Simulation summary

the reaction AlH3Br* → AlH3* + Br* on Al-terminated D023-ZrAl3(110)
functional: rev-vdW-DF2
Al-Br bond length in the transition state (breaking bond): 3.17 Å
absolute value of the transition-state imaginary frequency, frozen slab: 45 cm^-1
Bader charge on the adsorbate in the transition state (net): -1.87 e
ZPE difference between transition state and initial state: -0.03 eV